Simulation summary

According to r2SCAN meta-GGA, NaTlO$_2$ in R$\bar{3}$m, No. 166 has a V$_{zz}$ at the O nucleus of -2.51 ×10²¹ V/m², an O quadrupolar asymmetry parameter η$_Q$ of 0.00, a magnitude of the O quadrupole coupling constant of 1.55 MHz and a frequency of the uppermost O NQR line of 0.466 MHz.

At the r2SCAN meta-GGA level, Hf$_4$GaC$_2$Se in P$\bar{6}$m2, No. 187 shows a per-atom electron population of the occupied C(2p) states of 3.3, an occupied C 2p band centre relative to E$_F$ of -3.74 eV, a per-atom electron population of the occupied Se(4p) states of 4.5 and an occupied Se 4p band centre relative to E$_F$ of -4.97 eV.